DFT results

Calculations on the etch step (*Si)2(*SiH)Si(NH2) + H2O(g) → (*Si)2Si(NH2)(OH) + *SiH2 (H2O breaking the Si-Si dimer bond) on H/Si(100)-(2×1) with H-Si-Si-H dimers (computational cell spanning 1.18 nm² in the surface plane) with transition-state theory on HSE06-D3(BJ)//r²SCAN+rVV10 with a ωB97M-V cluster correction (remark: r2SCAN+rVV10 missed its lab check on barriers) yield a log10 of the rate of crossing the barrier in s⁻¹ (from the gas at 1 Torr, per free site, 25 °C) of -16.3, a log10 of the rate of crossing the barrier in s⁻¹ (from the gas at 1 Torr, per free site, 250 °C) of -8.5, a log10 of the rate of crossing the barrier in s⁻¹ (from the gas at 1 Torr, per free site, 600 °C) of -4.2, a log10 of the rate constant of crossing the barrier in s⁻¹ (from the adsorbed state, 25 °C) of -10.1 and a log10 of the rate constant of crossing the barrier in s⁻¹ (from the adsorbed state, 250 °C) of -0.6.
With B2GP-PLYP-D3(BJ)//ωB97X-D3(BJ), we obtain for the gas-phase dissociation AlH2(SiMe3) → AlH(SiMe3) + H (remark: not checked against measurements) a bond dissociation energy at 0 K of 3.39 eV.